First-principles data

## Si-N bond-breaking reaction in wet etching of silicon nitride by aqueous F⁻ (cluster model Si(OH)3-NH2), 2 additional explicit water molecules, 1 M etchant, associative mechanism
PBE0-D3(BJ)/SMD//B3LYP-D4 results
remark: this method missed its lab check
ΔG(TS4) vs. separated reactants (Si–N cleavage, 25 °C): 13.9 kJ/mol
free energy of the product complex with respect to the isolated reactants at 25 °C: -21.5 kJ/mol

## the aqueous cleavage of the Si-N bond of Si(NH2)(OH)2-NHSiH3 (a cluster model of silicon nitride) by OH⁻, 3 further explicit waters, etchant at 1 mol/L, associative path
ωB97M-V/C-PCM//B3LYP-D4 results
remark: this method missed its lab check; in ωB97M-V/SMD it lies below a neighboring minimum, so is no barrier from that side
ΔG(isolated reactants → H-transfer TS4) at 25 °C: 46.5 kJ/mol
Gibbs energy of the fifth transition state relative to the separated reactants (Si-N breaks and H transfer, 25 °C): 50.9 kJ/mol

## SiON wet-etch step in which HF and H3O⁺ jointly cleave the Si-O bond of the model cluster Si(OSiH3)2(NH2)-OSiH3 in water, associative reaction path, 1 M etchant as a preformed complex, 3 added explicit waters
ωB97M-V/C-PCM//B3LYP-D4 results
remark: this method missed its lab check
ΔG(TS4) vs. separated reactants (Si–O cleavage, 25 °C): -19.1 kJ/mol
free energy of the product complex with respect to the isolated reactants at 25 °C: -28.2 kJ/mol

## aqueous cleavage of the Si-Si bond of Si(OSiH3)3-SiH3 (a cluster model of silicon under its native oxide) by water, pure water, 3 explicit water molecules added, via the associative pathway
PBE0-D3(BJ)/SMD//B3LYP-D4 results
remark: this method missed its lab check; in ωB97M-V/SMD it lies below a neighboring minimum, so is no barrier from that side
Gibbs energy ΔG of the 2-fold H-transfer transition state TS4 referenced to the separate reactants at 25 °C: 74.4 kJ/mol

## F⁻-mediated splitting of SiF3-OSi(OSiH3)3 (SiO2 model cluster) at its Si–O bond under aqueous conditions, 3 additional explicit water molecules, 1 M etchant, associative mechanism
r2SCAN-D4/SMD//B3LYP-D4 results
remark: this method missed its lab check
ΔG(TS4) vs. separated reactants (Si–O cleavage, 25 °C): -11.0 kJ/mol
free energy of the product complex with respect to the isolated reactants at 25 °C: -36.4 kJ/mol

## Si–O bond cleavage in Si(OH)3-OSi(OH)3 (a cluster model of SiO2) by HF together with H3O⁺ in aqueous solution, associative reaction path, 1 M etchant as a preformed complex, 3 added explicit waters
r2SCAN-D4/SMD//B3LYP-D4 results
remark: this method missed its lab check; in ωB97M-V/SMD it lies below a neighboring minimum, so is no barrier from that side
ΔG(TS4) vs. separated reactants (Si–O cleavage, 25 °C): 34.8 kJ/mol

## cleavage of the Si-N bond in SiF3-N(SiH3)2 (Si3N4 cluster model) by aqueous HF in the presence of acetic acid, associative reaction path, 1 M etchant as a preformed complex, 3 added explicit waters
LC-ωPBE-D3(BJ)/SMD//B3LYP-D4 results
remark: this method missed its lab check; in ωB97M-V/SMD it lies below a neighboring minimum, so is no barrier from that side
ΔG(isolated reactants → H-transfer TS4) at 25 °C: -28.5 kJ/mol

## HO2⁻ oxidation of the germanium–hydrogen bond of GeF3-H in aqueous medium, stepwise oxidation mechanism, 3 additional explicit waters, etchant concentration 1 mol/L
PBE0-D3(BJ)/SMD//B3LYP-D4 results
remark: this method missed its lab check
Gibbs energy ΔG of the 2-fold H-transfer transition state TS4 referenced to the separate reactants at 25 °C: -10.1 kJ/mol
Gibbs free energy change from the separated reactants to the fourth intermediate (an adduct) at 25 °C: -14.1 kJ/mol
Gibbs energy of the fifth transition state relative to the separated reactants (H-O forms, Ge-H breaks and O-O breaks, 25 °C): 29.1 kJ/mol
free energy of the product complex with respect to the isolated reactants at 25 °C: -450.6 kJ/mol

## cleavage of the Ge–Ge bond in GeF3-GeH3 (Ge cluster model) by F⁻ in aqueous solution, 3 additional explicit water molecules, 1 M etchant, associative mechanism
PBE0-D3(BJ)/SMD//B3LYP-D4 results
remark: this method missed its lab check; in ωB97M-V/SMD it lies below a neighboring minimum, so is no barrier from that side
Gibbs energy ΔG of the 2-fold H-transfer transition state TS4 referenced to the separate reactants at 25 °C: 115.7 kJ/mol

## Si–N bond cleavage in Si(NH2)3-N(CH3)SiH3 (a cluster model of SiCN) by HF together with H3O⁺ in aqueous solution, associative reaction path, 1 M etchant as a preformed complex, 3 added explicit waters
LC-ωPBE-D3(BJ)/SMD//B3LYP-D4 results
remark: this method missed its lab check; in ωB97M-V/SMD it lies below a neighboring minimum, so is no barrier from that side
ΔG(isolated reactants → H-transfer TS4) at 25 °C: -132.3 kJ/mol

## splitting of SiF3-OSi(OH)3 (model cluster for SiO2) at its Si–O bond by the OH⁻ anion together with the N(CH3)4⁺ cation in aqueous medium, associative reaction path, 1 M etchant as a preformed complex, 3 added explicit waters
ωB97M-V/SMD//B3LYP-D4 results
remark: this method missed its lab check; the vibrations don't confirm a saddle
ΔG(TS4) vs. separated reactants (Si–O cleavage, 25 °C): -43.0 kJ/mol

## aqueous reaction in which the HO2⁻ anion oxidizes the germanium–silicon bond of the SiGe model cluster Ge(SiH3)(OH)2-SiH3, stepwise oxidation mechanism, 3 additional explicit waters, etchant concentration 1 mol/L
DLPNO-CCSD(T)/CBS//B3LYP-D4 plus ωB97M-V/SMD solvation results
remark: this method missed its lab check
Gibbs energy of the fourth transition state relative to the separated reactants (Ge-O forms and O-O breaks, 25 °C): 20.7 kJ/mol
free energy of the product complex with respect to the isolated reactants at 25 °C: -466.9 kJ/mol

## H3O⁺-mediated Si–O bond hydrolysis in SiF3–OSi(OH)2F (SiO2 cluster model) in aqueous solution, 3 additional explicit water molecules, 1 M etchant, associative mechanism
ωB97M-V/C-PCM//B3LYP-D4 results
remark: this method missed its lab check; probably too high, as the hydronium must stay beside the bond
ΔG(TS4) vs. separated reactants (Si–O cleavage, 25 °C): 73.8 kJ/mol
free energy of the product complex with respect to the isolated reactants at 25 °C: 62.8 kJ/mol

## the aqueous cleavage of the Si-O bond of Si(NH2)2(OH)-OSiH3 (a cluster model of silicon oxynitride) by acid hydrolysis with H3O⁺, 3 further explicit waters, etchant at 1 mol/L, associative path
r2SCAN-D4/SMD//B3LYP-D4 results
remark: this method missed its lab check
free energy ΔG at 25 °C of transition state 4 (formation of the Si-O bond) relative to the free reactants: -33.1 kJ/mol
Gibbs free energy change from the separated reactants to the fourth intermediate (an adduct) at 25 °C: -47.3 kJ/mol
Gibbs free energy of the fifth transition state (3 H transfers) relative to the separated reactants at 25 °C: -27.1 kJ/mol
relative Gibbs energy of intermediate 5 (adduct, 25 °C, separated reactants = 0): -23.8 kJ/mol
TS6 Gibbs energy vs. free reactants (Si-O bond rupture, 25 °C): -16.7 kJ/mol
free energy of the product complex with respect to the isolated reactants at 25 °C: -64.3 kJ/mol

## the aqueous cleavage of the Ti-N bond of Ti(OH)3-NHTi(OH)3 (a cluster model of the oxidised surface of a nitride of Ti) by H2O2 (keeping its O-O bond), 3 further explicit waters, etchant at 1 mol/L, a path on which the metal first binds the new group
ωB97M-V/SMD//B3LYP-D4 results
remark: this method missed its lab check; includes the metal's uptake of water; the metal may hold too few waters; forms with a further bridge, which can be much lower, were left out
ΔG(TS4) vs. separated reactants (Ti–N cleavage, 25 °C): -14.8 kJ/mol
free energy of the product complex with respect to the isolated reactants at 25 °C: -67.2 kJ/mol

## Si-O cleavage by aqueous HO2⁻ (O-O bond preserved) in a Si(OSiH3)F2-OSiH3 cluster representing SiO2, 3 additional explicit water molecules, 1 M etchant, associative mechanism
ωB97M-V/C-PCM//B3LYP-D4 results
remark: this method missed its lab check
ΔG(TS4) vs. separated reactants (Si–O cleavage, 25 °C): 1.0 kJ/mol
free energy of the product complex with respect to the isolated reactants at 25 °C: -28.0 kJ/mol

## aqueous reaction Si(NH2)3-NHSi(NH2)3 + OH⁻ (Si–N scission, SiN_x cluster model), 3 additional explicit water molecules, 1 M etchant, associative mechanism
PBE0-D3(BJ)/SMD//B3LYP-D4 results
remark: this method missed its lab check
Gibbs energy of the fourth transition state relative to the separated reactants (Si-N breaks and 2 H transfers, 25 °C): 60.5 kJ/mol
free energy of the product complex with respect to the isolated reactants at 25 °C: -22.5 kJ/mol

## aqueous-phase reaction of HF2⁻ with SiH2(OH)-SiF3 (Si cluster model) that breaks the Si-Si bond, 3 additional explicit water molecules, 1 M etchant, associative mechanism
PBE0-D3(BJ)/SMD//B3LYP-D4 results
remark: this method missed its lab check; in ωB97M-V/SMD it lies below a neighboring minimum, so is no barrier from that side
ΔG(isolated reactants → H-transfer TS4) at 25 °C: -3.9 kJ/mol

## Si-N bond-breaking reaction in wet etching of silicon nitride by aqueous F⁻ (cluster model Si(NH2)2F-NHSiH3), 4 additional explicit water molecules, 1 M etchant, associative mechanism
ωB97M-V/C-PCM//B3LYP-D4 results
remark: this method missed its lab check; in ωB97M-V/SMD it lies below a neighboring minimum, so is no barrier from that side
ΔG(isolated reactants → H-transfer TS4) at 25 °C: 43.5 kJ/mol

## hydrolysis of the Si–N bond in the silicon nitride cluster model Si(NH2)3-NHSiH3 by water in aqueous solution, pure water, 3 explicit water molecules added, via the associative pathway
PBE0-D3(BJ)/SMD//B3LYP-D4 results
remark: this method missed its lab check
ΔG(TS4) vs. separated reactants (Si–N cleavage, 25 °C): 21.0 kJ/mol
free energy of the product complex with respect to the isolated reactants at 25 °C: -43.3 kJ/mol

## Si-O hydrolysis aided by H2PO4⁻ (aqueous, SiO2 modeled as the cluster Si(OSiH3)2F-OSiH3), 3 additional explicit water molecules, 1 M etchant, associative mechanism
PBE0-D3(BJ)/SMD//B3LYP-D4 results
remark: this method missed its lab check
ΔG(TS4) vs. separated reactants (Si–O cleavage, 25 °C): 55.8 kJ/mol
free energy of the product complex with respect to the isolated reactants at 25 °C: 25.5 kJ/mol

## Si–O bond cleavage in SiF3-OGe(OH)3 (a cluster model of SiGe oxide) by HF in aqueous solution, 3 additional explicit water molecules, 1 M etchant, associative mechanism
r2SCAN-D4/SMD//B3LYP-D4 results
remark: this method missed its lab check; in ωB97M-V/SMD it lies below a neighboring minimum, so is no barrier from that side
ΔG(isolated reactants → H-transfer TS4) at 25 °C: 1.9 kJ/mol

## aqueous-phase scission of the silicon–oxygen bond in SiF3-OSiH3 (a molecular model for SiO2) by HF, 3 additional explicit water molecules, 1 M etchant, associative mechanism
PBE0-D3(BJ)/SMD//B3LYP-D4 results
remark: this method missed its lab check
ΔG(TS4) vs. separated reactants (Si-O breaks, H transfer, 25 °C): 31.3 kJ/mol
free energy of the product complex with respect to the isolated reactants at 25 °C: 6.9 kJ/mol

## the aqueous cleavage of the In-P bond of In(OH)2(H2O)-PH2 (a cluster model of InP) by acetic acid, 3 further explicit waters, etchant at 1 mol/L, a path on which the metal first binds the new group
r2SCAN-D4/SMD//B3LYP-D4 results
remark: this method missed its lab check; in ωB97M-V/SMD it lies below a neighboring minimum, so is no barrier from that side; includes the metal's uptake of water; the metal may hold too few waters
ΔG(TS4) vs. separated reactants (In–P cleavage, 25 °C): -7.1 kJ/mol

## F⁻-mediated splitting of Si(OSiH3)F2-OSiH3 (SiO2 model cluster) at its Si–O bond under aqueous conditions, 3 additional explicit water molecules, 1 M etchant, associative mechanism
r2SCAN-D4/SMD//B3LYP-D4 results
remark: this method missed its lab check
ΔG(TS4) vs. separated reactants (Si–O cleavage, 25 °C): 28.3 kJ/mol
free energy of the product complex with respect to the isolated reactants at 25 °C: -2.2 kJ/mol

## aqueous-phase scission of the indium–arsenic bond in In(OH)2(H2O)-AsH2 (a molecular model for InAs) by H2SO4, 3 more waters included explicitly, 1 mol dm⁻³ etchant with its components already associated, metal first takes up the new ligand
r2SCAN-D4/SMD//B3LYP-D4 results
remark: this method missed its lab check; no saddle was found, so a constrained structure stands in for it; includes the metal's uptake of water; the metal may hold too few waters
ΔG(TS4) vs. separated reactants (In–As cleavage, 25 °C): -7.7 kJ/mol

## wet chemical oxidation of the Ga-As bond in GaAs (cluster model GaCl2(H2O)-AsH2) by aqueous Br2, stepwise oxidation mechanism, 3 additional explicit waters, etchant concentration 1 mol/L
LC-ωPBE-D3(BJ)/SMD//B3LYP-D4 results
remark: this method missed its lab check; includes the metal's uptake of water; the metal may hold too few waters
Gibbs energy of the fourth transition state relative to the separated reactants (Ga-Br forms and As-Br breaks, 25 °C): -129.0 kJ/mol
Gibbs energy of the fourth intermediate relative to the separated reactants (with the bond whole and a new group other than water on the metal after the oxidant has split, 25 °C): -135.0 kJ/mol
Gibbs energy of the fifth intermediate relative to the separated reactants (with the bond whole and a new group other than water on the metal after the oxidant has split, 25 °C): -169.2 kJ/mol
Gibbs energy of the sixth transition state relative to the separated reactants (As-Br forms and H transfer, 25 °C): -142.5 kJ/mol
Gibbs energy of the sixth intermediate relative to the separated reactants (with the bond whole and a new group other than water on the metal after the oxidant has split, 25 °C): -169.6 kJ/mol
Gibbs energy of the seventh transition state relative to the separated reactants (Ga-As breaks, 25 °C): -136.8 kJ/mol

## Ge–O bond cleavage in GeCl3-OGeH3 (a cluster model of GeO2) by HF together with H3O⁺ in aqueous solution, associative reaction path, 1 M etchant as a preformed complex, 3 added explicit waters
ωB97M-V/SMD//B3LYP-D4 results
remark: this method missed its lab check
ΔG(TS4) vs. separated reactants (Ge-O breaks, H transfer, 25 °C): 41.2 kJ/mol
free energy of the product complex with respect to the isolated reactants at 25 °C: 30.5 kJ/mol

## Si–Ge bond cleavage in Si(GeH3)F2-GeH3 (a cluster model of SiGe) by HF2⁻ in aqueous solution, 3 additional explicit water molecules, 1 M etchant, associative mechanism
PBE0-D3(BJ)/SMD//B3LYP-D4 results
remark: this method missed its lab check
ΔG(isolated reactants → H-transfer TS4) at 25 °C: 14.2 kJ/mol
free energy of the product complex with respect to the isolated reactants at 25 °C: -96.4 kJ/mol

## splitting of Si(OH)F2-OSi(OH)3 (model cluster for SiO2) at its Si–O bond by the HF2⁻ anion together with the NH4⁺ cation in aqueous medium, associative reaction path, 1 M etchant as a preformed complex, 3 added explicit waters
ωB97M-V/SMD//B3LYP-D4 results
remark: this method missed its lab check
ΔG(TS4) vs. separated reactants (Si–O cleavage, 25 °C): -0.4 kJ/mol
free energy of the product complex with respect to the isolated reactants at 25 °C: -19.5 kJ/mol

## F⁻-mediated splitting of SiF3-OSiH3 (SiO2 model cluster) at its Si–O bond under aqueous conditions, 3 additional explicit water molecules, 1 M etchant, associative mechanism
DLPNO-CCSD(T)/CBS//B3LYP-D4 plus ωB97M-V/SMD solvation results
remark: this method missed its lab check
ΔG(TS4) vs. separated reactants (Si–O cleavage, 25 °C): 4.6 kJ/mol
free energy of the product complex with respect to the isolated reactants at 25 °C: -18.7 kJ/mol

## aqueous-phase silicon–nitrogen bond hydrolysis assisted by H3PO4 in silicon nitride modeled as the Si(NHSiH3)2F-NHSiH3 cluster, 3 additional explicit water molecules, 1 M etchant, associative mechanism
LC-ωPBE-D3(BJ)/SMD//B3LYP-D4 results
remark: this method missed its lab check
free energy ΔG at 25 °C of transition state 4 (formation of the Si-O bond) relative to the free reactants: 23.4 kJ/mol
Gibbs free energy change from the separated reactants to the fourth intermediate (an adduct) at 25 °C: 0.7 kJ/mol
ΔG(TS5) vs. separated reactants (H transfer, 25 °C): 0.0 kJ/mol
relative Gibbs energy of intermediate 5 (adduct, 25 °C, separated reactants = 0): -13.1 kJ/mol
Gibbs energy of the sixth transition state relative to the separated reactants (Si-O breaks and H transfer, 25 °C): 31.5 kJ/mol
relative free energy ΔG of the adduct intermediate Int6 at 25 °C with the separated reactants taken as zero: 6.4 kJ/mol